r2SCAN meta-GGA predicts that HfO$_{1.71}$N$_{0.19}$/gallium nitride (remark: a learned potential made the glass) has a dielectric layer mass density of 9.211 g/cm3 and an electronic dielectric constant of the gate insulator of 4.431.
r2SCAN meta-GGA gives Be$_{0.9}$Ti$_{0.1}$O$_{1.1}$/4H-SiC (remark: a learned potential made the glass) a dielectric layer mass density of 2.535 g/cm3 and an electronic dielectric constant of the gate insulator of 2.956.